{"formula": "RuAl", "sg": "#221", "case": "Cu_Ru-C_i pair, CsCl prototype, 108 atoms in the defect-free supercell", "xc": "r2SCAN", "Cu–C separation in the most stable configuration found [Å]": 4.70}